Computed values

We ran r2SCAN on Zr2TiCu3 [P63/mmc] and found that its largest atomic moment is 0.37 μB, its magnetisation is 0.00 T, its size of the spin polarisation at Fermi level is 0.00 % and its lead of parallel spins over the best other order is -7 meV per magnetic atom.
We ran r2SCAN on garnet-type Na₃Li₃Fe₂F₁₂ (remark: the magnetic order is undecided) and found that its largest atomic moment is 4.04 μB, its magnetisation is 0.00 T and its lead of parallel spins over the best other order is -1 meV per magnetic atom.